Formula & Symmetry & System & Functional & Remark & Ionisation energy [eV] \\
\hline
Mo₂SSe₂Te & - & Sb incorporated on the Te sublattice in a sheet, with 25% antimony & N12-SX & doubtful & 5.51 \\
Rb₂PdH₄ & P4₂/mnm & (100) slab, 5.8-Å-thick slab & r2SCAN meta-GGA & - & 4.47 \\
monoclinic GeO₂ & - & (001) slab, 4.4-Å-thick slab & HISS & - & 8.92 \\
Cd₂Zn₃SSe₄ & C2 & (100) slab, 18.2-Å-thick slab & r2SCAN+D4 & - & 5.69 \\
Ba₂AgSbO₆ & I4/m & (100) slab, 8.4-Å-thick slab & HSE06 hybrid DFT & - & 6.50 \\
In2Ga2S3Se3 & C2 & (100) surface, 14.3 Å film & HSE06 hybrid DFT & - & 6.30 \\
RbLaSe2 & R-3m & (11-20) surface, 17.6 Å film & WC & - & 4.28 \\
MgVN₂ & R-3m & (10-10) slab, 6.7-Å-thick slab & HSE06 hybrid DFT & - & 4.60 \\
RbGaSbH & P3m1 & (11-20) slab, 6.5-Å-thick slab & r2SCAN+D4 & - & 3.87 \\
K₂CdO₂ & Pbcn & (010) slab, 12.3-Å-thick slab & DFT-LDA & - & 3.60 \\
MgLa₂O₄ & Cmce & (110) slab, 12.5-Å-thick slab & r2SCAN meta-GGA & - & 4.84 \\
Ga₂SSeTe & Cc & (010) slab, 6.9-Å-thick slab & DFT (PBEsol) & - & 5.38 \\
AmCl₃ & P6₃/m & (0001) slab, 6.2-Å-thick slab & r2SCAN meta-GGA & - & 6.35 \\
BaCrO₄ & I4₁/amd & (110) slab, 11.1-Å-thick slab & r2SCAN meta-GGA & - & 7.06 \\
Rb₃AuSn₄ & Pmmn & (100) slab, 10.6-Å-thick slab & HISS & - & 3.27 \\
BaSe₂S & P-42₁m & (100) slab, 14.1-Å-thick slab & PBEsol+D3(BJ) & - & 4.96 \\
LaTaN₂O & Pmc2₁ & (110) slab, 9.9-Å-thick slab & HSE06 hybrid DFT & - & 6.14 \\
Cu2CdGeSSe3 & Cm & (010) surface, 8.0 Å film & r2SCAN meta-GGA & - & 5.57 \\
EuCl2 & Pnma & (010) surface, 8.8 Å film & r2SCAN meta-GGA & - & 3.86 \\
HgZn₂SSe₂ & Imm2 & (010) slab, 6.1-Å-thick slab & r2SCAN meta-GGA & - & 5.61 \\
Sb₂SSeTe & - & neutral missing Se atom in a sheet, simulation box of 20 atoms & DFT (PBEsol) & - & 4.78 \\
γ-TeO2 & P212121 & (100) surface, 6.4 Å film & SG4 & - & 6.34 \\
In5NAs3Sb & R3m & (11-20) surface, 8.4 Å film & r2SCAN meta-GGA & - & 5.11 \\
TlCdInBr₆ & P312 & (11-20) slab, 7.0-Å-thick slab & SG4 & - & 6.99 \\